Q: What does EAM (force field) give for NiAl3 (Pmmm, #47) (+1.6% equibiaxial strain in (001), other strain components zero)?
A: The frequency of the lowest Γ-point optical mode (negative values denote imaginary frequencies) is 135.1 cm⁻¹.

Task: estimate the SevenNet-l3i5 (machine-learned potential) result for Sc2AsSb (R-3m, #166).
Answer: frequency of the lowest Γ-point optical mode (negative values denote imaginary frequencies) 97.11 cm⁻¹

Q: What does DFT (PBEsol) give for ScTiHfN (P-3m1, #164)?
A: The frequency of the lowest Γ-point optical mode (negative values denote imaginary frequencies) is 25.90 cm⁻¹.

Task: estimate the SevenNet-0 (machine-learned potential) result for BaMgAsO4F (C2/c).
Answer: frequency of the lowest Γ-point optical mode (negative values denote imaginary frequencies) 40.75 cm⁻¹

Task: estimate the GAM result for Ru3Ge (Fm-3m, #225).
Answer: frequency of the lowest Γ-point optical mode (negative values denote imaginary frequencies) 197.0 cm⁻¹

Task: estimate the r2SCAN meta-GGA result for Mg2FeH6 (Fm-3m) (remark: doubtful).
Answer: frequency of the lowest Γ-point optical mode (negative values denote imaginary frequencies) 195.2 cm⁻¹

Q: What does EAM (force field) give for Pt4PdNi5 (P4/mmm, #123)?
A: The frequency of the lowest Γ-point optical mode (negative values denote imaginary frequencies) is 40.71 cm⁻¹.

Task: estimate the DFT (PBEsol) result for Li4SnS4 (I-42m).
Answer: frequency of the lowest Γ-point optical mode (negative values denote imaginary frequencies) 88.08 cm⁻¹, orientationally averaged electronic relative permittivity εr,∞ 4.301, orientationally averaged refractive index in the long-wavelength limit 2.074 and linear birefringence (e-ray index minus o-ray index) 0.044

Q: What does GFN1-xTB (tight binding) give for GaB3N4 (Imm2, #44) (remark: doubtful: it relaxed to a cell whose proportions differ from the given one's by over 8%)?
A: The frequency of the lowest Γ-point optical mode (negative values denote imaginary frequencies) is -299.1 cm⁻¹.

Q: What does PET-OMat-S (machine-learned potential) give for Ta3P4 (Immm)?
A: The frequency of the lowest Γ-point optical mode (negative values denote imaginary frequencies) is 71.42 cm⁻¹.

Task: estimate the SevenNet-l3i5 (machine-learned potential) result for LaRhPtSi2 (P4/nmm, #129).
Answer: frequency of the lowest Γ-point optical mode (negative values denote imaginary frequencies) 66.01 cm⁻¹

Task: estimate the DFT (PBEsol) result for TaNbMo2 (Pmmm, #47).
Answer: frequency of the lowest Γ-point optical mode (negative values denote imaginary frequencies) 157.9 cm⁻¹

Q: What does SevenNet-l3i5 (machine-learned potential) give for L12 AgCu3 (Pm-3m, #221)?
A: The frequency of the lowest Γ-point optical mode (negative values denote imaginary frequencies) is 123.5 cm⁻¹.

Q: What does SevenNet-0 (machine-learned potential) give for Ta4Hf5 (P-3m1, #164)?
A: The frequency of the lowest Γ-point optical mode (negative values denote imaginary frequencies) is 41.24 cm⁻¹.

Q: What does DFT (PBEsol) give for ZrNb2WC4 (R3m, #160)?
A: The frequency of the lowest Γ-point optical mode (negative values denote imaginary frequencies) is 87.38 cm⁻¹.

Q: What does MACE-MPA-0 (machine-learned potential) give for MgSnZn2O4 (P2/m, #10)?
A: The frequency of the lowest Γ-point optical mode (negative values denote imaginary frequencies) is -152.1 cm⁻¹.